Calculated properties

| Compound | Space group | System | Method | Result |
|---|---|---|---|---|
| BaAsO$_{3}$ | Fm$\bar{3}$m | - | HLE17 | calculated minimum direct energy gap 1.701 eV |
| In$_{4}$Al$_{3}$P$_{6}$Sb | Cm | - | HSE06 | calculated minimum direct energy gap 1.796 eV |
| ordered Al$_{2}$Se$_{1.5}$S$_{1.5}$ | Cm | +1% uniaxial strain parallel to [001] | evGW0@PBEsol | calculated minimum direct energy gap 2.708 eV |
| OsSi$_{4}$As$_{4}$ | P1 | - | optB88-vdW | calculated minimum direct energy gap 1.446 eV |
| In$_{2}$Al$_{4}$P$_{3}$As$_{3}$ | P3m1 | biaxial ε$_{∥}$ = -1%, (0001) plane | HSE06 | calculated minimum direct energy gap 1.708 eV; strain energy per atom 2.435 meV per atom; average of the two in-plane principal stresses (tension taken as positive) -1.690 GPa |
| Ti3Si4C7 | R3m | -2% biaxial strain in the (10-10) plane | PBEsol | calculated minimum direct energy gap 0.947 eV |
| full-Heusler TaFe2Al | Fm-3m | at 4 GPa | LC-ωPBE | calculated minimum direct energy gap 6.517 eV |
| InGa$_{3}$P$_{3}$As | R3m | - | PBEsol | calculated minimum direct energy gap 0.308 eV |